Rh3Sn (I4/mmm, no. 139), (100)-oriented surface, 4.0 Å thick
functional: r²SCAN
density of states N(E) averaged over approximately EF ± 0.2 eV: 1.505 states/eV per atom

ScHf5C6 (C2/m, no. 12), (010)-oriented surface, 14.7 Å thick
functional: r2SCAN+SOC
density of states N(E) averaged over approximately EF ± 0.2 eV: 0.291 states/eV per atom

CaPd4In2 (P42/mnm), (100) surface, 7.8 Å film
functional: PBEsol
remark: doubtful
density of states N(E) averaged over approximately EF ± 0.2 eV: 0.484 states/eV per atom

Ca5Zn4Ga (P4/mmm), (101) surface, 3.5 Å film
functional: vdW-DF
remark: doubtful
density of states N(E) averaged over approximately EF ± 0.2 eV: 0.947 states/eV per atom

NaCl-type USb, (001)-oriented surface, 12.2 Å thick
functional: LDA
density of states N(E) averaged over approximately EF ± 0.2 eV: 3.588 states/eV per atom
spin polarisation near the Fermi level: 84.63 %
largest atomic spin magnetic moment: 2.233 μ_B

IrRh (Pmmn, no. 59), (010)-oriented surface, 11.4 Å thick
functional: HSE06
density of states N(E) averaged over approximately EF ± 0.2 eV: 0.842 states/eV per atom

CoNi4 (I4/m, no. 87)
functional: LDA
density of states N(E) averaged over approximately EF ± 0.2 eV: 1.367 states/eV per atom
spin polarisation near the Fermi level: -73.88 %
largest atomic spin magnetic moment: 1.647 μ_B

HfTiSi (P4/nmm, no. 129), (101)-oriented surface, 9.9 Å thick
functional: AM05
density of states N(E) averaged over approximately EF ± 0.2 eV: 1.182 states/eV per atom

LaPdIn2 (Cmcm, no. 63), (001)-oriented surface, 14.9 Å thick
functional: mBEEF
density of states N(E) averaged over approximately EF ± 0.2 eV: 0.567 states/eV per atom

TiCrAlC (P-6m2, no. 187), (11-20)-oriented surface, 7.3 Å thick
functional: r²SCAN
remark: doubtful
density of states N(E) averaged over approximately EF ± 0.2 eV: 0.437 states/eV per atom
spin polarisation near the Fermi level: 28.46 %
largest atomic spin magnetic moment: 2.518 μ_B

Co3Ni (I4/mmm), (100) surface, 3.5 Å film
functional: r²SCAN
density of states N(E) averaged over approximately EF ± 0.2 eV: 0.796 states/eV per atom
largest atomic spin magnetic moment: 2.022 μ_B

La3Ni (Pnma), (100) surface, 7.0 Å film
functional: r²SCAN
density of states N(E) averaged over approximately EF ± 0.2 eV: 1.186 states/eV per atom

Cr3Rh4 (I4/mmm, no. 139), (100)-oriented surface, 5.3 Å thick
functional: PBEsol
remark: doubtful: the cells may differ in a second way, such as a distortion that only some of them made, so their differences needn't come from the stated change
density of states N(E) averaged over approximately EF ± 0.2 eV: 1.229 states/eV per atom

tetragonal YC2 (I4/mmm, no. 139), (001)-oriented surface, 15.4 Å thick
functional: MS0
density of states N(E) averaged over approximately EF ± 0.2 eV: 0.308 states/eV per atom

SrIrCoB2 (I-4m2, no. 119), (100)-oriented surface, 3.7 Å thick
functional: HSE12s
remark: doubtful
density of states N(E) averaged over approximately EF ± 0.2 eV: 0.443 states/eV per atom

WPt8 (I4/mmm, no. 139), (001)-oriented surface, 7.8 Å thick
functional: r2SCAN+SOC
density of states N(E) averaged over approximately EF ± 0.2 eV: 1.035 states/eV per atom

Zr3VIn2C2 (P3m1), (11-20) surface, 4.9 Å film
functional: r2SCAN+D3(BJ)-ATM
density of states N(E) averaged over approximately EF ± 0.2 eV: 0.690 states/eV per atom

Sc2AsSe (R-3m, no. 166), (11-20)-oriented surface, 9.5 Å thick
functional: LDA
density of states N(E) averaged over approximately EF ± 0.2 eV: 0.519 states/eV per atom

VIr2Zn (P4/mmm, no. 123), (110)-oriented surface, 3.9 Å thick
functional: HSEsol
density of states N(E) averaged over approximately EF ± 0.2 eV: 0.580 states/eV per atom

HfZr3NbN5 (I4mm)
functional: r²SCAN
remark: doubtful
density of states N(E) averaged over approximately EF ± 0.2 eV: 0.337 states/eV per atom

RbK2PtO4 (I-4m2, no. 119), (100)-oriented surface, 6.3 Å thick
functional: r2SCAN+D3(BJ)-ATM
density of states N(E) averaged over approximately EF ± 0.2 eV: 1.486 states/eV per atom

AgAuCuSn (P21/m, no. 11)
functional: r2SCAN+SOC
density of states N(E) averaged over approximately EF ± 0.2 eV: 0.281 states/eV per atom

W2NiP3 (C2/m), (100) surface, 12.1 Å film
functional: r²SCAN
density of states N(E) averaged over approximately EF ± 0.2 eV: 0.531 states/eV per atom

MoPt2 (Immm, no. 71), (110)-oriented surface, 13.5 Å thick
functional: r2SCAN+SOC
density of states N(E) averaged over approximately EF ± 0.2 eV: 0.693 states/eV per atom